Q: What does PBEsol give for the (110) facet of Sc2S [No. 129] (slab thickness = 10.2 Å)?
A: The computed band gap Eg is 0.00 eV.